Calculated properties

Within ωB97M-V/SMD//B3LYP-D4, the third transition state (TS3) in the mechanism by which HF breaks the Ga–As bond of Ga(OH)₂(H₂O)-AsH₂ (a cluster representing GaAs) in water (4 further explicit waters, etchant at 1 mol/L, a path on which the metal first binds the new group; at this point: Ga-As breaks) is found to have a Ga(central)–As(leaving) Wiberg index of 0.19, an intrinsic atomic orbital (IAO) charge on the Ga center of 1.35 e and a leaving As atom charge (IAO) of 0.18 e.